Calculations on a silicon vacancy (V_Si) in the vicinity of the Si(001)-Al2O3 interface (8.6 Å into the Si from interface 2, the lower (001) face of Si against Al2O3, at a site bonded to 4 Si, Fermi level at the VBM of Si, against Si) with HISS (remark: one site in one model; a nearby site is lower; a lower state of another sort isn't counted; not converged with the cell's size; not checked against measurements) yield a ΔHf (q = -2) of 6.82 eV.

With DFT (r2SCAN), we obtain for an O vacancy near the interface of amorphous HfO2 on amorphous Al2O3 (1.9 Å into the amorphous HfO2 from interface 1, at a site bonded to 3 Hf, Fermi level at the VBM of amorphous HfO2, against O2 molecules) (remark: one site in one model; not checked against measurements) a ΔHf (q = +1) of 3.52 eV, a ΔHf (q = 0) of 6.76 eV, a ΔHf (q = -1) of 10.27 eV and a ΔHf (q = -2) of 14.01 eV.

With hybrid DFT (HSE06), we obtain for oxygen vacancy in amorphous In–Ga–Sn–O (In:Ga:Sn = 1:1:1) (average over 3 sites with 1 In + 2 Ga around the O site, EF at the CBM, relative to ½O2) (remark: a learned potential made the glass; not checked against measurements) a charged-state formation energy (q = +2) of 2.57 eV.

With hybrid DFT (HSE06), we obtain for a molecule of N2 occupying an interstice in an amorphous oxide of Ga and Zn in the atomic ratio 5:1 (next to a void, where at charge 0 it settles as molecular N2, both N atoms lacking metal bonds, Fermi level at the bottom of the conduction band, N2 gas as the reference state) (remark: a learned potential made the glass; not checked against measurements; without dispersion; one site in one model) a charged-state formation energy (q = 0) of 1.60 eV.

Calculations on SiHI2 adsorbed on Si-terminated MnP-structured RhSi(011) (b < a < c) precovered with 12.6 Si nm⁻² (simulation cell of 1.58 nm² in the surface plane) with optB88-vdW//rev-vdW-DF2 (remark: the same calculation in rev-vdW-DF2 missed its lab check on clean surfaces; the search may have missed a lower arrangement of the layer) yield a formation energy relative to HI(g), SiH4(g) and H2(g) of -2.55 eV.

With r²SCAN+rVV10//rev-vdW-DF2, we obtain for CH2CH2I on PF3-precovered Ru(0001) (2.9 PF3/nm²) (simulation cell of 1.02 nm² in the surface plane) (remark: the same calculation in rev-vdW-DF2 missed its lab check on clean surfaces; an adsorbed state may be short-lived) a formation energy relative to CH4(g), HI(g) and H2(g) of 0.11 eV.

Calculations on hydrogen interstitial near the heterointerface of an amorphous HfO2 film on amorphous In3GaZn2O8 (site in a-In3GaZn2O8 at 6.3 Å from interface no. 1, bound to 1 O in the +1 state and to 2 In in the -1 state, Fermi energy at the a-In3GaZn2O8 valence band edge, vs. H2 molecules) with HISS (remark: one site in one model; its depth differs with its charge; not checked against measurements) yield a ΔHf (q = +1) of -3.52 eV.

With hybrid DFT (HSE06), we obtain for a near-interface O vacancy in a-SiO2/β-Ga2O3(-201) (0.4 Å into the amorphous SiO2 from interface 2, at a site bonded to 2 Ga + 1 Si, Fermi level at the VBM of β-Ga2O3, against O2 molecules) (remark: one site in one model; not checked against measurements) a ΔHf (q = +2) of -2.67 eV, a ΔHf (q = +1) of 0.80 eV and a ΔHf (q = 0) of 4.44 eV.

Calculations on an O vacancy near the interface of SiO2 on the polar faces of Al0.25Ga0.75N (a-SiO2/Al0.25Ga0.75N(000-1) N-face, interface 2, 1.4 Å into the a-SiO2, site bonded to 2 Si, EF = E_VBM(Al0.25Ga0.75N), O2 molecule reference) with HISS (remark: one site in one model; not converged with the cell's size; not checked against measurements) yield a ΔHf (q = +2) of 0.56 eV.

With hybrid DFT (HSE06), we obtain for Sn substituting for Zn near the a-Al2O3/a-InGaZn4O7 interface (0.3 Å into the amorphous Al2O3 from interface 2, at a site bonded to 3 O, Fermi level at the VBM of amorphous InGaZn4O7, against grey Sn and hcp Zn) (remark: one site in one model; a hybrid's energy for a metal is a doubtful reference; not checked against measurements) a ΔHf (q = +2) of -3.24 eV, a ΔHf (q = +1) of -1.14 eV and a ΔHf (q = 0) of 0.55 eV.

With RPBE//rev-vdW-DF2, we obtain for the SiH/Rh(100) adsorption system (remark: the same calculation in rev-vdW-DF2 missed its lab check) a formation energy with SiH4(g) and H2(g) as reference states of -2.11 eV.

Calculations on Cl_i in a-In-Ga-Zn-O (In:Ga:Zn = 5:1:3) (at a site where it rests at charge -1 as a chloride ion, with Cl bonded to Zn at 2.32 Å, In at 2.64 Å, Zn at 2.69 Å, Zn at 2.76 Å, Fermi level at the conduction band minimum, against ½Cl2) with hybrid DFT (HSE06) (remark: a learned potential made the glass; not checked against measurements; one site in one model; includes a lasting rearrangement of the glass) yield a charged-state formation energy (q = -1) of -1.12 eV.

With hybrid DFT (HSE06), we obtain for the oxygen vacancy (V_O) close to the interface of indium-terminated InP(001) with Al2O3 (0.1 Å into the amorphous Al2O3 from interface 1, the upper cation-terminated (001) face of InP against Al2O3, at a site bonded to 1 Al + 2 In, Fermi level at the VBM of InP, against O2 molecules) (remark: one site in one model; includes a wider rearrangement of the stack; not checked against measurements) a ΔHf (q = 0) of 4.31 eV and a ΔHf (q = -2) of 8.26 eV.

With DFT (r2SCAN), we obtain for interstitial H near the interface of Al2O3 on In-terminated InAs(001) (7.1 Å into the InAs from interface 1, the upper cation-terminated (001) face of InAs against Al2O3, bonded to 1 As at charge +1, bonded to 1 In at charge -1, Fermi level at the VBM of InAs, against H2 molecules) (remark: one site in one model; not checked against measurements) a ΔHf (q = +1) of 0.65 eV and a ΔHf (q = 0) of 1.74 eV.

Calculations on Cl at an interstitial site in amorphous In-Ga oxide (In:Ga = 1:5 at. ratio) (site where it sits as a chloride ion in charge state -1, Cl bonded to In at 2.58 Å and Ga at 2.65 Å, EF at the CBM, relative to ½Cl2) with HISS (remark: a learned potential made the glass; not checked against measurements; one site in one model) yield a charged-state formation energy (q = -1) of -1.29 eV.

With r²SCAN+rVV10//rev-vdW-DF2, we obtain for CH3CH2C adsorbed on Si/Ti-terminated Ti5Si3(0001) (remark: the same calculation in rev-vdW-DF2 missed its lab check; run without spin, with rev-vdW-DF2's change with spin added; the program warned about an electronic state) a formation energy with CH4(g) and H2(g) as reference states of 1.39 eV.

With rev-vdW-DF2, we obtain for Al(Me-amd)(CH3) adsorbed on Al-terminated Ni2Al3(10-11) (Me-amd: N,N'-dimethylacetamidinate) (remark: this method missed its lab check) a formation energy relative to Al(s), CH4(g), NH3(g) and H2(g) of 1.79 eV.

With r²SCAN+rVV10, we obtain for interstitial H near the interface of amorphous Al2O3 on SnO(001) (5.3 Å into the SnO from interface 2, bonded to 1 O at charge +1, bonded to 2 Sn at charge -1, Fermi level at the VBM of SnO, against H2 molecules) (remark: one site in one model; not checked against measurements) a ΔHf (q = +1) of 1.05 eV, a ΔHf (q = 0) of 1.47 eV and a ΔHf (q = -1) of 1.59 eV.

Calculations on extra O atom at an interstitial site near the SiO2/Si3N4 interface (interface 2, 1.5 Å deep in a-Si3N4, charge +2 with 3 Si neighbours, charge -2 with 2 Si neighbours, Fermi energy at the a-Si3N4 valence-band top, O2-molecule reservoir) with hybrid DFT (HSE06) (remark: one site in one model; the defect moves or rebonds away from this site; its depth differs with its charge; not checked against measurements) yield a ΔHf (q = -1) of 2.24 eV and a ΔHf (q = -2) of 3.89 eV.

With rev-vdW-DF2, we obtain for Zr(CH3CH(CH2)CH3)Br3 adsorbed on Al-terminated D023-ZrAl3(110) (remark: this method missed its lab check) a formation energy relative to Zr(s), HBr(g), CH4(g) and H2(g) of -4.11 eV.

Calculations on nitrogen vacancy near the Si3N4/Si(111) interface (4.5 Å into the amorphous Si3N4 from interface 1, site bonded to 3 Si, EF at the VBM of Si, vs. N2 molecules) with HISS (remark: one site in one model; not checked against measurements) yield a ΔHf (q = +1) of 4.58 eV, a ΔHf (q = 0) of 5.20 eV and a ΔHf (q = -1) of 4.83 eV.

Calculations on interstitial carbon close to the interface of nitridated SiO2 on the polar faces of 4H-SiC (0.6 Å into the amorphous SiO2 from interface 2, the C face, (000-1), of 4H-SiC against nitrided SiO2, bonded to 1 C + 1 O at charge +2, bonded to 1 C + 1 O + 1 Si at charge -2, Fermi level at the VBM of 4H-SiC, against graphite) with DFT (r2SCAN) (remark: one site in one model; includes a wider rearrangement of the stack; not checked against measurements) yield a ΔHf (q = +1) of 2.20 eV and a ΔHf (q = 0) of 2.17 eV.

Calculations on SiH3_ad on the Si termination of tetragonal MoSi2(112) already bearing Cl adatoms at an areal density of 8.1 nm⁻² (simulation cell of 1.24 nm² in the surface plane) with RPBE//rev-vdW-DF2 (remark: the same calculation in rev-vdW-DF2 missed its lab check on clean surfaces; the surface itself rearranges; the layer rearranges into a higher form than its reference, and a lower one may exist; the layer has a lower arrangement that the search missed; may include a further rebuilding of the surface) yield a formation energy with SiH4(g) and H2(g) as reference states of 0.98 eV and a ΔΔE_ads vs. clean surface (positive = weaker binding) of 1.49 eV.

With HISS, we obtain for C on Si's site near the interface of Si4O5N2 on Si(001) (1.5 Å into the amorphous Si4O5N2 from interface 2, at a site bonded to 1 N + 3 O, Fermi level at the VBM of Si, against graphite and Si) (remark: one site in one model; not checked against measurements) a ΔHf (q = 0) of 6.88 eV.

With r²SCAN+rVV10//rev-vdW-DF2, we obtain for atomic Si adsorbed on Si-terminated Mo3Si(110) precovered with 17.7 F per nm² (simulation cell of 1.35 nm² in the surface plane) (remark: the same calculation in rev-vdW-DF2 missed its lab check on clean surfaces; the surface itself rearranges; the layer rearranges into a higher form than its reference, and a lower one may exist; an adsorbed state may be short-lived) a formation energy with SiH4(g) and H2(g) as reference states of 3.04 eV and a ΔΔE_ads vs. clean surface (positive = weaker binding) of 3.56 eV.

Calculations on V_Ga close to the coherent Al0.5Ga0.5N/GaN(0001) heterointerface, Al0.5Ga0.5N strained to GaN (6.0 Å into the Al0.5Ga0.5N from interface 2, the N face, (000-1), of GaN against Al0.5Ga0.5N, at a site bonded to 4 N, Fermi level at the VBM of GaN, against α-Ga) with HISS (remark: one site in one model; the defect moves or rebonds away from this site; not converged with the cell's size; a hybrid's energy for a metal is a doubtful reference; not checked against measurements) yield a ΔHf (q = +4) of 5.58 eV.

Calculations on atomic H adsorbed on Ni/Si-terminated NiSi(111) precovered with 1.9 dmap per nm² (1.54 nm² cell, dmap: 1-dimethylamino-2-propoxide) with optB88-vdW//rev-vdW-DF2 (remark: the same calculation in rev-vdW-DF2 missed its lab check on clean surfaces; the layer rearranges into a lower form than its reference) yield a formation energy referenced to gas-phase H2 of -0.62 eV.

Calculations on an O vacancy near the interface of amorphous ZrO2 on amorphous SiO2 (2.0 Å into the amorphous ZrO2 from interface 2, at a site bonded to 3 Zr, Fermi level at the VBM of amorphous ZrO2, against O2 molecules) with HISS (remark: one site in one model; not converged with the cell's size; not checked against measurements) yield a ΔHf (q = +1) of 0.94 eV.

Calculations on RuHCl(CO)3 adsorbed on Al/Ru-terminated RuAl(110) with RPBE//rev-vdW-DF2 (remark: the same calculation in rev-vdW-DF2 missed its lab check) yield a formation energy w.r.t. Ru(s) + CH4(g) + H2O(g) + HCl(g) + H2(g) of 3.86 eV.

Calculations on V_O defect in the interface region of HfO2 on GaN(0001) (a-HfO2/GaN(0001) Ga-face, interface 1, 3.7 Å into the a-HfO2, site bonded to 3 Hf, EF = E_VBM(GaN), O2 molecule reference) with HISS (remark: one site in one model; not converged with the cell's size; not checked against measurements) yield a ΔHf (q = +1) of 1.94 eV.

Calculations on interstitial O near the interface of amorphous Al2O3 on amorphous In3GaZn2O8 (0.3 Å into the amorphous Al2O3 from interface 1, bonded to 3 Al at charge 0, bonded to 3 Al + 1 In at charge -2, Fermi level at the VBM of amorphous In3GaZn2O8, against O2 molecules) with HISS (remark: one site in one model; not checked against measurements) yield a ΔHf (q = -2) of 6.22 eV.

Calculations on interstitial O in amorphous In-Ga-Zn oxide (In:Ga:Zn = 4:1:1) (at a site where it rests at charge 0 as a peroxide ion, with O bonded to Ga at 2.00 Å, In at 2.26 Å, Zn at 2.30 Å, and O bonded to Zn at 1.99 Å, Ga at 2.03 Å, In at 2.28 Å, Fermi level at the conduction band minimum, against ½O2) with DD-PBE0 (remark: a learned potential made the glass; not checked against measurements, and a related check on crystals missed; one site in one model; includes a lasting rearrangement of the glass) yield a charged-state formation energy (q = 0) of 1.19 eV and a charged-state formation energy (q = -2) of -1.56 eV.